DFT results

Bi diffusion along the Σ5 (310)[001] symmetric tilt grain boundary in fcc Rh
functional: PBEsol
remark: the same calculation in r2SCAN missed its lab check; may depend on the cell's width
Em(Bi_i) along [001], interstitial or interstitialcy: 1.46 eV
Em(Bi_i) along [13̄0], interstitial or interstitialcy: 1.49 eV